{"compound": "a-In-Zn-O (cation ratio In:Zn = 2:1)", "system": "O atom (neighbours Zn at 2.01 Å (which has 4 O), In at 2.09 Å (3 O), In at 2.19 Å (5 O), In at 2.40 Å (6 O); 4.26 Å from the defect) at an O vacancy (charge +1; the missing O was bonded to 1 In and 3 Zn; nearest metals Zn at 1.9 Å, Zn at 2.4 Å, In at 2.4 Å, Zn at 2.5 Å and In at 3.3 Å)", "method": "DFT (r2SCAN)", "remark": "a learned potential made the glass; this form is never the stable one in HSE06", "integrated s spin density within the atom's PAW sphere [electrons]": 0.004, "p-orbital spin population in the atom's PAW sphere [electrons]": 0.058}
{"compound": "amorphous In-Ga-Zn oxide (In:Ga:Zn = 3:1:2)", "system": "In atom (neighbours O at 2.05, 2.13, 2.17 and 2.18 Å; H at 1.84 Å; nearest metal Zn at 3.05 Å; 1.84 Å from the defect) at an O vacancy holding one H (charge 0; as H on metal; the missing O was bonded to 3 In; nearest metals In at 2.0 Å, In at 2.2 Å, In at 2.4 Å, Zn at 3.4 Å and Zn at 3.5 Å)", "method": "LAK on r2SCAN geometries", "remark": "a learned potential made the glass; it may ionize in a larger cell; this form is never the stable one in HSE06", "integrated s spin density within the atom's PAW sphere [electrons]": 0.028, "p-orbital spin population in the atom's PAW sphere [electrons]": 0.031, "d-orbital spin population in the atom's PAW sphere [electrons]": 0.003}
{"compound": "a-In-Zn-O (cation ratio In:Zn = 1:2)", "system": "Zn atom (neighbours O at 1.93, 1.96 and 2.00 Å; nearest metal Zn at 2.86 Å; 1.95 Å from the defect) at an O vacancy holding one H (charge 0; as H on metal; the missing O was bonded to 1 In and 3 Zn; nearest metals In at 1.9 Å, Zn at 1.9 Å, In at 2.4 Å, In at 2.6 Å and Zn at 3.2 Å)", "method": "DFT (r2SCAN)", "remark": "a learned potential made the glass; it may ionize in a larger cell; this form is never the stable one in HSE06", "integrated s spin density within the atom's PAW sphere [electrons]": 0.047, "p-orbital spin population in the atom's PAW sphere [electrons]": 0.043, "d-orbital spin population in the atom's PAW sphere [electrons]": 0.001}
{"compound": "a-InGaZnO4 at a low density of 4.75 g/cm³", "system": "Ga atom (neighbours O at 1.81, 1.82 and 1.91 Å; nearest metal In at 3.10 Å; 1.69 Å from the defect) with the most spin in its sphere at an O vacancy (charge +1; the missing O was bonded to 2 In and 1 Ga; nearest metals Ga at 1.7 Å, In at 2.0 Å, In at 2.3 Å, Ga at 3.3 Å and Zn at 3.8 Å)", "method": "LAK on r2SCAN geometries", "remark": "a learned potential made the glass; this form is never the stable one in HSE06", "integrated s spin density within the atom's PAW sphere [electrons]": 0.047, "p-orbital spin population in the atom's PAW sphere [electrons]": 0.055, "d-orbital spin population in the atom's PAW sphere [electrons]": 0.010}
{"compound": "amorphous In-Ga-Zn oxide (In:Ga:Zn = 3:2:1)", "system": "In atom (neighbours O at 2.08, 2.09, 2.13, 2.33 and 2.49 Å; nearest metal In at 3.18 Å; 2.14 Å from the defect) with the most spin in its sphere at an O vacancy (charge +1; the missing O was bonded to 3 In; nearest metals In at 2.1 Å, In at 2.4 Å, In at 3.2 Å, In at 3.3 Å and Ga at 3.5 Å)", "method": "LAK on r2SCAN geometries", "remark": "a learned potential made the glass; it may ionize in a larger cell; this form is never the stable one in HSE06", "integrated s spin density within the atom's PAW sphere [electrons]": 0.080, "p-orbital spin population in the atom's PAW sphere [electrons]": 0.046, "d-orbital spin population in the atom's PAW sphere [electrons]": 0.000}
{"compound": "amorphous In-Ga-Zn-O (In:Ga:Zn = 4:2:3)", "system": "In atom (neighbours O at 2.06, 2.14, 2.20 and 2.21 Å; nearest metal Ga at 2.97 Å; 1.89 Å from the defect) with the most spin in its sphere at an O vacancy (charge +1; the missing O was bonded to 1 In and 2 Ga; nearest metals Ga at 1.8 Å, In at 1.9 Å, Ga at 2.9 Å, In at 3.0 Å and Zn at 3.3 Å)", "method": "HSE06 on r2SCAN geometries", "remark": "a learned potential made the glass; this form is never the stable one in HSE06", "integrated s spin density within the atom's PAW sphere [electrons]": 0.107, "p-orbital spin population in the atom's PAW sphere [electrons]": 0.075, "d-orbital spin population in the atom's PAW sphere [electrons]": 0.008}
{"compound": "amorphous In-Ga-Zn-O (In:Ga:Zn = 2:1:1)", "system": "O atom (neighbours Ga at 2.01 Å (which has 4 O), In at 2.14 Å (6 O), In at 2.23 Å (5 O), In at 2.35 Å (6 O); 2.87 Å from the defect) at an O vacancy (charge +1; the missing O was bonded to 1 In, 1 Ga and 1 Zn; nearest metals Ga at 1.8 Å, In at 2.3 Å, Zn at 2.6 Å, Ga at 3.4 Å and Zn at 3.5 Å)", "method": "HSE06 on r2SCAN geometries", "remark": "a learned potential made the glass; it may ionize in a larger cell; this form is never the stable one in HSE06", "integrated s spin density within the atom's PAW sphere [electrons]": 0.007, "p-orbital spin population in the atom's PAW sphere [electrons]": 0.035}
{"compound": "a-In-Zn-O (cation ratio In:Zn = 1:5)", "system": "Zn atom (neighbours O at 1.91, 1.95 and 1.96 Å; H at 1.73 Å; nearest metal Zn at 2.97 Å; 1.73 Å from the defect) at interstitial H (charge 0; as H on metal; nearest metals Zn at 1.7 Å, Zn at 1.7 Å, Zn at 2.4 Å, Zn at 2.7 Å and Zn at 2.8 Å)", "method": "DFT (r2SCAN)", "remark": "a learned potential made the glass; this form is never the stable one in HSE06", "integrated s spin density within the atom's PAW sphere [electrons]": -0.006, "p-orbital spin population in the atom's PAW sphere [electrons]": 0.013, "d-orbital spin population in the atom's PAW sphere [electrons]": 0.048}
{"compound": "amorphous In-Ga oxide (In:Ga = 1:1)", "system": "O atom (neighbours Ga at 1.85 Å (which has 4 O), Ga at 1.89 Å (4 O), In at 2.06 Å (4 O); 2.78 Å from the defect) at an O vacancy (charge +1; the missing O was bonded to 2 In and 1 Ga; nearest metals Ga at 2.0 Å, In at 2.1 Å, In at 2.2 Å, Ga at 3.7 Å and In at 3.7 Å)", "method": "HSE06 on r2SCAN geometries", "remark": "a learned potential made the glass; this form is never the stable one in HSE06", "integrated s spin density within the atom's PAW sphere [electrons]": 0.007, "p-orbital spin population in the atom's PAW sphere [electrons]": 0.036}
{"compound": "amorphous In-Ga-Zn-O (In:Ga:Zn = 2:1:2)", "system": "In atom (neighbours O at 2.10, 2.11, 2.17, 2.24 and 2.25 Å; nearest metal In at 3.10 Å; 3.14 Å from the defect) at an O vacancy (charge +1; the missing O was bonded to 2 Ga and 1 Zn; nearest metals Ga at 1.7 Å, Zn at 2.0 Å, Ga at 2.3 Å, Zn at 3.0 Å and In at 3.1 Å)", "method": "HSE06 on r2SCAN geometries", "remark": "a learned potential made the glass; it may ionize in a larger cell; this form is never the stable one in HSE06", "integrated s spin density within the atom's PAW sphere [electrons]": 0.003, "p-orbital spin population in the atom's PAW sphere [electrons]": 0.000, "d-orbital spin population in the atom's PAW sphere [electrons]": 0.000}
{"compound": "amorphous In-Ga-Zn-O (In:Ga:Zn = 2:3:1)", "system": "O atom (neighbours Ga at 1.86 Å (which has 4 O), In at 2.13 Å (6 O), In at 2.18 Å (5 O); 3.17 Å from the defect) at an O vacancy (charge +1; the missing O was bonded to 1 In, 2 Ga and 1 Zn; nearest metals Ga at 1.8 Å, Ga at 2.3 Å, In at 2.3 Å, Zn at 2.8 Å and Ga at 3.4 Å)", "method": "DFT (r2SCAN)", "remark": "a learned potential made the glass; this form is never the stable one in HSE06", "integrated s spin density within the atom's PAW sphere [electrons]": 0.003, "p-orbital spin population in the atom's PAW sphere [electrons]": 0.048}
{"compound": "amorphous Ga2O3", "system": "Ga atom (neighbours O at 1.90, 1.90, 1.92, 1.99 and 2.00 Å; nearest metal Ga at 2.84 Å; 3.65 Å from the defect) at an O vacancy (charge +1; the missing O was bonded to 3 Ga; nearest metals Ga at 1.7 Å, Ga at 2.1 Å, Ga at 2.4 Å, Ga at 2.6 Å and Ga at 3.3 Å)", "method": "HSE06 on r2SCAN geometries", "remark": "a learned potential made the glass; this form is never the stable one in HSE06", "integrated s spin density within the atom's PAW sphere [electrons]": 0.002, "p-orbital spin population in the atom's PAW sphere [electrons]": 0.002, "d-orbital spin population in the atom's PAW sphere [electrons]": 0.001}
{"compound": "a-Ga-Zn-O (cation ratio Ga:Zn = 2:1)", "system": "Ga atom (neighbours O at 1.86, 1.89, 1.91, 1.91 and 2.29 Å; nearest metal Ga at 2.83 Å; 4.52 Å from the defect) at an O vacancy (charge +1; the missing O was bonded to 2 Ga and 1 Zn; nearest metals Zn at 1.9 Å, Ga at 1.9 Å, Ga at 2.5 Å, Ga at 3.1 Å and Ga at 3.2 Å)", "method": "LAK on r2SCAN geometries", "remark": "a learned potential made the glass; this form is never the stable one in HSE06", "integrated s spin density within the atom's PAW sphere [electrons]": 0.002, "p-orbital spin population in the atom's PAW sphere [electrons]": 0.002, "d-orbital spin population in the atom's PAW sphere [electrons]": 0.001}
{"compound": "amorphous In-Ga-Zn-O (In:Ga:Zn = 1:3:2)", "system": "O atom (neighbours Ga at 1.86 Å (which has 4 O), Zn at 1.94 Å (4 O), Zn at 1.94 Å (4 O), In at 2.40 Å (4 O); 3.21 Å from the defect) at an O vacancy holding one H (charge 0; as H on metal; the missing O was bonded to 2 In and 1 Ga; nearest metals In at 1.7 Å, In at 2.0 Å, Ga at 2.2 Å, Zn at 3.4 Å and Zn at 3.5 Å)", "method": "HSE06 on r2SCAN geometries", "remark": "a learned potential made the glass; this form is never the stable one in HSE06", "integrated s spin density within the atom's PAW sphere [electrons]": 0.007, "p-orbital spin population in the atom's PAW sphere [electrons]": 0.052}
{"compound": "a-Ga-Zn-O (cation ratio Ga:Zn = 1:2)", "system": "O atom (neighbours Ga at 1.87 Å (which has 4 O), Ga at 1.87 Å (4 O), Ga at 1.91 Å (3 O); 3.04 Å from the defect) at an O vacancy holding one H (charge 0; as H on metal; the missing O was bonded to 1 Ga and 3 Zn; nearest metals Ga at 2.0 Å, Zn at 2.0 Å, Zn at 2.3 Å, Zn at 2.6 Å and Ga at 3.5 Å)", "method": "LAK on r2SCAN geometries", "remark": "a learned potential made the glass; this form is never the stable one in HSE06", "integrated s spin density within the atom's PAW sphere [electrons]": 0.009, "p-orbital spin population in the atom's PAW sphere [electrons]": 0.047}
{"compound": "a-Ga-Zn-O (cation ratio Ga:Zn = 1:5)", "system": "O atom (neighbours Ga at 1.82 Å (which has 3 O), Zn at 1.94 Å (4 O), Zn at 2.02 Å (4 O); 5.92 Å from the defect) at an O vacancy holding one H (charge 0; as H on metal; the missing O was bonded to 1 Ga and 3 Zn; nearest metals Ga at 1.7 Å, Zn at 2.2 Å, Zn at 2.3 Å, Zn at 2.7 Å and Zn at 3.3 Å)", "method": "DFT (r2SCAN)", "remark": "a learned potential made the glass; it may ionize in a larger cell; this form is never the stable one in HSE06", "integrated s spin density within the atom's PAW sphere [electrons]": 0.005, "p-orbital spin population in the atom's PAW sphere [electrons]": 0.086}
{"compound": "a-Ga-Zn-O (cation ratio Ga:Zn = 5:1)", "system": "Ga atom (neighbours O at 1.90, 1.91 and 1.94 Å; H at 1.88 Å; nearest metal Zn at 2.77 Å; 1.88 Å from the defect) with the most spin in its sphere at an O vacancy holding one H (charge 0; as H on metal; the missing O was bonded to 3 Ga; nearest metals Ga at 1.8 Å, Ga at 1.9 Å, Ga at 2.8 Å, Ga at 2.9 Å and Zn at 3.4 Å)", "method": "DFT (r2SCAN)", "remark": "a learned potential made the glass; the structure isn't a minimum in HSE06; this form is never the stable one in HSE06", "integrated s spin density within the atom's PAW sphere [electrons]": 0.095, "p-orbital spin population in the atom's PAW sphere [electrons]": 0.081, "d-orbital spin population in the atom's PAW sphere [electrons]": 0.008}
{"compound": "amorphous In-Ga-Zn oxide (In:Ga:Zn = 5:1:6)", "system": "O atom (neighbours Zn at 1.99 Å (which has 4 O), In at 2.22 Å (6 O), In at 2.22 Å (3 O), In at 2.27 Å (5 O); 3.18 Å from the defect) at an O vacancy (charge +1; the missing O was bonded to 1 In and 3 Zn; nearest metals In at 2.0 Å, Zn at 2.4 Å, Zn at 2.5 Å, Zn at 2.7 Å and Zn at 3.7 Å)", "method": "DFT (r2SCAN)", "remark": "a learned potential made the glass; this form is never the stable one in HSE06", "integrated s spin density within the atom's PAW sphere [electrons]": 0.004, "p-orbital spin population in the atom's PAW sphere [electrons]": 0.054}
{"compound": "amorphous In-Ga-Zn-O (In:Ga:Zn = 1:1:2)", "system": "In atom (neighbours O at 2.16, 2.19, 2.21, 2.21, 2.25 and 2.31 Å; nearest metal Zn at 3.04 Å; 4.95 Å from the defect) at an O vacancy holding one H (charge 0; as H on metal; the missing O was bonded to 1 In and 3 Zn; nearest metals Zn at 1.7 Å, In at 1.9 Å, Zn at 2.1 Å, Zn at 2.6 Å and Zn at 3.5 Å)", "method": "HSE06 on r2SCAN geometries", "remark": "a learned potential made the glass; it may ionize in a larger cell; this form is never the stable one in HSE06", "integrated s spin density within the atom's PAW sphere [electrons]": 0.005, "p-orbital spin population in the atom's PAW sphere [electrons]": 0.002, "d-orbital spin population in the atom's PAW sphere [electrons]": 0.001}
{"compound": "a-Ga-Zn-O (cation ratio Ga:Zn = 1:1)", "system": "O atom (neighbours Ga at 1.80 Å (which has 4 O), Ga at 1.86 Å (3 O), Zn at 2.03 Å (5 O); 3.07 Å from the defect) at an O vacancy (charge +1; the missing O was bonded to 2 Ga and 1 Zn; nearest metals Ga at 1.7 Å, Ga at 2.9 Å, Zn at 3.0 Å, Ga at 3.0 Å and Ga at 3.7 Å)", "method": "HSE06 on r2SCAN geometries", "remark": "a learned potential made the glass; this form is never the stable one in HSE06", "integrated s spin density within the atom's PAW sphere [electrons]": 0.006, "p-orbital spin population in the atom's PAW sphere [electrons]": 0.043}
{"compound": "a-In-Ga-O (cation ratio In:Ga = 1:5)", "system": "Ga atom (neighbours O at 1.90, 1.90, 1.97, 1.99 and 2.02 Å; nearest metal Ga at 2.88 Å; 5.86 Å from the defect) at an O vacancy holding one H (charge 0; as H on metal; the missing O was bonded to 3 Ga; nearest metals Ga at 1.7 Å, Ga at 1.9 Å, Ga at 2.2 Å, In at 3.1 Å and Ga at 3.4 Å)", "method": "LAK on r2SCAN geometries", "remark": "a learned potential made the glass; this form is never the stable one in HSE06", "integrated s spin density within the atom's PAW sphere [electrons]": 0.008, "p-orbital spin population in the atom's PAW sphere [electrons]": 0.007, "d-orbital spin population in the atom's PAW sphere [electrons]": 0.001}
{"compound": "amorphous In-Ga-Zn oxide (In:Ga:Zn = 4:1:1)", "system": "Zn atom (neighbours O at 1.90, 1.96, 2.03 and 2.16 Å; nearest metal Zn at 3.04 Å; 4.82 Å from the defect) at an O vacancy (charge +1; the missing O was bonded to 2 In and 1 Ga; nearest metals In at 1.5 Å, Ga at 2.6 Å, In at 2.7 Å, Zn at 3.2 Å and In at 4.7 Å)", "method": "HSE06 on r2SCAN geometries", "remark": "a learned potential made the glass; this form is never the stable one in HSE06", "integrated s spin density within the atom's PAW sphere [electrons]": 0.003, "p-orbital spin population in the atom's PAW sphere [electrons]": 0.002, "d-orbital spin population in the atom's PAW sphere [electrons]": 0.000}
{"compound": "amorphous In-Ga-Zn-O (In:Ga:Zn = 5:1:3)", "system": "In atom (neighbours O at 2.11, 2.11, 2.18, 2.22, 2.24 and 2.28 Å; nearest metal Zn at 3.13 Å; 4.56 Å from the defect) at interstitial H (charge 0; as H on metal; nearest metals Zn at 1.8 Å, In at 2.0 Å, In at 2.7 Å, Zn at 2.9 Å and Zn at 3.6 Å)", "method": "HSE06 on r2SCAN geometries", "remark": "a learned potential made the glass; the structure isn't a minimum in HSE06; this form is never the stable one in HSE06", "integrated s spin density within the atom's PAW sphere [electrons]": -0.001, "p-orbital spin population in the atom's PAW sphere [electrons]": 0.002, "d-orbital spin population in the atom's PAW sphere [electrons]": 0.003}
{"compound": "amorphous In-Ga-Zn-O (In:Ga:Zn = 1:3:6)", "system": "Zn atom (neighbours O at 1.84, 1.90 and 1.98 Å; nearest metal Ga at 2.68 Å; 2.21 Å from the defect) at an O vacancy (charge +1; the missing O was bonded to 2 Ga and 2 Zn; nearest metals Ga at 1.8 Å, Zn at 2.2 Å, Zn at 2.4 Å, Ga at 3.0 Å and Zn at 3.1 Å)", "method": "LAK on r2SCAN geometries", "remark": "a learned potential made the glass; it may ionize in a larger cell; this form is never the stable one in HSE06", "integrated s spin density within the atom's PAW sphere [electrons]": 0.003, "p-orbital spin population in the atom's PAW sphere [electrons]": 0.015, "d-orbital spin population in the atom's PAW sphere [electrons]": 0.015}